Calculated properties

[HSE06-D3(BJ)//r²SCAN+rVV10] (101) face of α-cristobalite (SiO2) bearing 4.9 single silanols (≡Si–OH) per square nanometre, reaction O-SiH2I* + NH2 → O-SiHI* + NH3 (hydrogen abstraction by a radical; following O-H* + SiH2I2 → O-SiH2I* + HI; the grafted Si is bonded to one O of the surface), computational cell spanning 1.63 nm^2 (remark: not checked against measurements; no other adsorption site was searched): ΔE_ads of the pre-reaction complex (negative when bound) = -0.60 eV
[RPBE//r²SCAN+rVV10] β-Si3N4(0001) slab with 6.0 NH2 and 6.0 NH surface sites per nm², reaction N-H* + SiH3(NMe2) → N-SiH3* + HNMe2 (first ligand exchange), computational cell spanning 1.50 nm^2 (remark: not checked against measurements): ΔE_ads of the pre-reaction complex (negative when bound) = 0.16 eV, E_rxn (non-interacting reactants to non-interacting products) = -0.10 eV, pre-desorption reaction energy E_rxn (vs. separated reactants) = 0.33 eV, desorption energy of the gaseous byproduct = -0.43 eV